Simulation summary

## CoF2 + F⁺ + 2e⁻ channel in the electron ionization of gas-phase CoF3
B2GP-PLYP-D3(BJ)//ωB97X-D3(BJ) results
remark: not checked against measurements
thermochemical threshold Eth(0 K): 20.14 eV

## the gas-phase dissociative ionization e⁻ + SnCl2(NH2) → SnCl2 + NH2⁺ + 2 e⁻
B2GP-PLYP-D3(BJ)//ωB97X-D3(BJ) results
remark: not checked against measurements
thermochemical threshold Eth(0 K): 12.26 eV

## gas-phase dissociative ionization e⁻ + MgCpH → MgH + Cp⁺ + 2 e⁻
ωB97M-V//ωB97X-D3(BJ) results
remark: not checked against measurements
thermochemical threshold Eth(0 K): 12.03 eV

## gas-phase dissociative ionization e⁻ + Ta(allyl)Cl4 → Ta(allyl)Cl3⁺ + Cl + 2 e⁻
ωB97M-V//ωB97X-D3(BJ) results
remark: not checked against measurements
thermochemical threshold Eth(0 K): 10.33 eV

## gas-phase dissociative electron attachment e⁻ + SnCl4(NHMe2) → SnCl3(NHMe2)⁻ + Cl
PBE0-D3(BJ)//ωB97X-D3(BJ) results
remark: not checked against measurements
thermochemical threshold Eth(0 K): 0.01 eV

## the gas-phase dissociative ionization e⁻ + CH2Cl → CH2 + Cl⁺ + 2 e⁻
CCSD(T)//ωB97X-D3(BJ) results
remark: not checked against measurements
thermochemical threshold Eth(0 K): 16.89 eV

## gas-phase ion-pair formation e⁻ + GeH2MeCl → GeHMeCl⁺ + H⁻ + e⁻
r2SCAN-D4//ωB97X-D3(BJ) results
remark: not checked against measurements
thermochemical threshold Eth(0 K): 10.21 eV

## the gas-phase dissociative ionization e⁻ + PH2(iPr) → PH(iPr) + H⁺ + 2 e⁻
r2SCAN-D4//ωB97X-D3(BJ) results
remark: not checked against measurements
thermochemical threshold Eth(0 K): 16.90 eV

## gas-phase dissociative electron attachment e⁻ + SiMe2(OH)2 → SiMe2(OH) + OH⁻
r2SCAN-D4//ωB97X-D3(BJ) results
remark: not checked against measurements
thermochemical threshold Eth(0 K): 3.89 eV

## gas-phase dissociative electron attachment e⁻ + SnCl3(NEt2) → SnCl3⁻ + NEt2
r2SCAN-D4//ωB97X-D3(BJ) results
remark: not checked against measurements
thermochemical threshold Eth(0 K): -1.76 eV

## WOS + O⁺ + 2e⁻ channel in the electron ionization of gas-phase WO2S
ωB97M-V//ωB97X-D3(BJ) results
remark: not checked against measurements; a ground state's spin is unsure; spin-contaminated
thermochemical threshold Eth(0 K): 20.03 eV

## gas-phase dissociative electron attachment e⁻ + BH2(NMe3) → BH(NMe3) + H⁻
ωB97M-V//ωB97X-D3(BJ) results
remark: not checked against measurements; a ground state's spin is unsure
thermochemical threshold Eth(0 K): 3.30 eV

## CBrI2⁻ + Br dissociation channel of electron attachment to an isolated CBr2I2 molecule
ωB97M-V//ωB97X-D3(BJ) results
remark: not checked against measurements
thermochemical threshold Eth(0 K): -0.18 eV

## gas-phase dissociative electron attachment e⁻ + ZrMeF2 → ZrMeF + F⁻
PBE0-D3(BJ)//ωB97X-D3(BJ) results
remark: not checked against measurements; a ground state's spin is unsure
thermochemical threshold Eth(0 K): 3.57 eV

## the gas-phase dissociative electron attachment e⁻ + InHMe → InH⁻ + CH3
r2SCAN-D4//ωB97X-D3(BJ) results
remark: not checked against measurements
thermochemical threshold Eth(0 K): 0.66 eV

## gas-phase ion-pair process e⁻ + InF(OH) → InF⁺ + OH⁻ + e⁻
B2GP-PLYP-D3(BJ)//ωB97X-D3(BJ) results
remark: not checked against measurements
thermochemical threshold Eth(0 K): 9.75 eV

## the gas-phase dissociative electron attachment e⁻ + MoCl(NCMe)2 → Mo(NCMe)2⁻ + Cl, NCMe: acetonitrile
PBE0-D3(BJ)//ωB97X-D3(BJ) results
remark: not checked against measurements
thermochemical threshold Eth(0 K): 3.58 eV

## the gas-phase dissociative electron attachment e⁻ + SnH3(tBu) → SnH3⁻ + tBu
ωB97M-V//ωB97X-D3(BJ) results
remark: not checked against measurements
thermochemical threshold Eth(0 K): 0.63 eV

## the gas-phase ion-pair formation e⁻ + SiH(NMe2)2 → SiH(NMe2)⁺ + NMe2⁻ + e⁻
B2GP-PLYP-D3(BJ)//ωB97X-D3(BJ) results
remark: not checked against measurements
thermochemical threshold Eth(0 K): 9.69 eV

## RhF2 + O⁺ + 2e⁻ channel in the electron ionization of gas-phase RhOF2
PBE0-D3(BJ)//ωB97X-D3(BJ) results
remark: not checked against measurements
thermochemical threshold Eth(0 K): 16.85 eV

## gas-phase dissociative electron attachment e⁻ + BCl2(OtBu) → BCl(OtBu) + Cl⁻
PBE0-D3(BJ)//ωB97X-D3(BJ) results
remark: not checked against measurements
thermochemical threshold Eth(0 K): 1.46 eV

## dissociative attachment process e + S(O)H → H⁻ + SO in the gas phase
CCSD(T)//ωB97X-D3(BJ) results
remark: not checked against measurements
thermochemical threshold Eth(0 K): 1.73 eV

## gas-phase dissociative electron attachment e⁻ + TiCl3(NMe2) → TiCl2(NMe2) + Cl⁻
B2GP-PLYP-D3(BJ)//ωB97X-D3(BJ) results
remark: not checked against measurements
thermochemical threshold Eth(0 K): 0.81 eV

## gas-phase dissociative ionization e⁻ + SnMe3(iPr) → SnMe2(iPr)⁺ + CH3 + 2 e⁻
ωB97M-V//ωB97X-D3(BJ) results
remark: not checked against measurements
thermochemical threshold Eth(0 K): 9.19 eV

## the gas-phase dissociative electron attachment e⁻ + c-C4H2F4 → C4HF4⁻ (SMILES FC1(F)[C]=CC1(F)F) + H, parent molecule: 3,3,4,4-tetrafluorocyclobutene
PBE0-D3(BJ)//ωB97X-D3(BJ) results
remark: not checked against measurements
thermochemical threshold Eth(0 K): 2.34 eV

## gas-phase ion-pair formation e⁻ + SiH3(OSiMe3) → SiH3⁻ + OSiMe3⁺ (rearranged) + e⁻
ωB97M-V//ωB97X-D3(BJ) results
remark: not checked against measurements
thermochemical threshold Eth(0 K): 10.00 eV

## dissociative electron attachment to gas-phase Si(NCO)3 producing Si(NCO)2⁻ and NCO
B2GP-PLYP-D3(BJ)//ωB97X-D3(BJ) results
remark: not checked against measurements
thermochemical threshold Eth(0 K): 2.18 eV

## the gas-phase dissociative electron attachment e⁻ + AsO(OH)2 → AsO(OH)⁻ + OH
PBE0-D3(BJ)//ωB97X-D3(BJ) results
remark: not checked against measurements
thermochemical threshold Eth(0 K): 0.64 eV

## CHF2OCH2 + H⁺ + 2e⁻ channel in the electron ionization of gas-phase CHF2OCH3, parent molecule: difluoromethyl methyl ether
ωB97M-V//ωB97X-D3(BJ) results
thermochemical threshold Eth(0 K): 17.68 eV

## dissociative attachment process e + PtBr(CO)2 → Br⁻ + Pt(CO)2 in the gas phase
CCSD(T)//ωB97X-D3(BJ) results
remark: not checked against measurements
thermochemical threshold Eth(0 K): -1.75 eV

## the gas-phase dissociative ionization e⁻ + MoCp(CO)(NO) → MoCp(NO)⁺ + CO + 2 e⁻
r2SCAN-D4//ωB97X-D3(BJ) results
remark: not checked against measurements; the double hybrid and the other functionals disagree
thermochemical threshold Eth(0 K): 8.74 eV

## SiHBr2⁺ + I + 2e⁻ channel in electron ionization of gaseous SiHBr2I
B2GP-PLYP-D3(BJ)//ωB97X-D3(BJ) results
remark: not checked against measurements
thermochemical threshold Eth(0 K): 10.64 eV